triclinic YTlI4 (P-1, triclinic) / r²SCAN / volume per atom 46 A^3/atom